{"formula": "TaBSe", "sg": "R-3m, No. 166", "case": "Ta_i^0 center, periodic cell with 24 atoms", "xc": "optB86b-vdW", "mean density of states in a window of roughly ±0.4 eV centred on EF [states/eV per atom]": 0.419}